DFT results

Q: What does r2SCAN+rVV10 give for HBr on Si(111) terminated by one Cl atom per surface Si atom (molecularly adsorbed at 0.87 per nm²)?
A: The minimum nonbonded H(ads)···Cl(surf) distance is 2.82 angstrom and the largest change in d(Br–H) from the free to the adsorbed molecule is 0.003 angstrom.